According to r²SCAN, EuCdGeSe4 [Ama2, No. 40] (remark: in its own antiferromagnetic order) has a net magnetization of 0.00 Bohr magnetons per atom.